DFT results

PBEsol predicts that Cs4F2ICl (P4/mnc, tetragonal) has an energy difference ΔE with respect to the P4/m ordered configuration of 13.59 meV/atom.